DFT results

Formula, Symmetry, System, Method, Result
ordered HfAs0.5P0.5, R-3m, "W-for-Hf substitution, on 1 of 32 sublattice sites", DFT-PBEsol, density of states within about 0.4 eV of the Fermi level 0.392 states/eV per atom
Pt3CoSe8, R-3m, "2D slab, 2 monolayers", rVV10, density of states within about 0.2 eV of the Fermi level 0.568 states/eV per atom
La3Zn2Sn2, Immm, "(100) surface, 8.9 Å film", DFT-r2SCAN, surface energy 1.09 J/m2
TiZr2C2, C2/m, "neutral vacant Zr site (5-fold site), 30-atom simulation cell", TASK, density of states within about 0.4 eV of the Fermi level 0.468 states/eV per atom